Computed values

thermal ALD of ScSi on Sc/Si-terminated ScSi(010) (axes c < a < b) from ScCp3, then SiH2I2, doses: 10 Pa for 2 s then 100 Pa for 10 s, with 5 s purges | a mean-field microkinetic model on optB88-vdW//rev-vdW-DF2 (worse than guessing on published processes) (remark: this model missed its lab check; the model has no silicide that is richer in Si; the precursor already loosens a ligand as it lands; the model has no sink for the precursor's carbon, so any that stays limits growth; some by-products' volatility is assumed; no growth of ScSi; that may be false, as this functional puts deposition too far uphill) | net Sc growth per cycle (100 °C) 0.00 atoms/nm²